DFT results

Formula  Symmetry  System  Functional  Remark  Resonance frequency for phonon scattering [THz]
zinc-blende BP  F-43m  Cl on P's site, charge +2  PBEsol (partly with r2SCAN force constants) + T-matrix  not checked against measurements; from a small supercell, whose images affect the defect strongly  4.4
wurtzite InN  P63mc  Ga on In's site, neutral  HSE06 (partly with r2SCAN force constants) + T-matrix  not checked against measurements  5.0
3C-SiC  -  iron incorporated on the silicon sublattice, neutral  r2SCAN + T-matrix  not checked against measurements  6.9
wurtzite GaN  P63mc  interstitial Zn, charge +2  r2SCAN + T-matrix  not checked against measurements; the defect's scattering is probably a little low; a weak resonance can come from the cell's size  3.1
zinc-blende GaP  F-43m  La on Ga's site, neutral  r2SCAN + T-matrix  not checked against measurements; rough, as an atom is too loosely held to be harmonic  1.0
diamond (C)  -  substitutional fluorine impurity, charge +1  r2SCAN + T-matrix  not checked against measurements  9.0
c-BN  -  fluorine incorporated on the nitrogen sublattice, neutral  PBEsol (partly with r2SCAN force constants) + T-matrix  not checked against measurements; from a small supercell, whose images affect the defect strongly; rough, as a distortion around the defect is nearly unstable  5.1
diamond-cubic Ge  Fd-3m  Li on Ge's site, charge -1, 2 unpaired electrons  PBEsol (partly with r2SCAN force constants) + T-matrix  not checked against measurements; leaves out scattering by the defect's spin or reorientation; rough, as its electronic state depends on the k-points; the host's gap nearly or wholly closes in this functional; rough, as an atom is too loosely held to be harmonic  1.2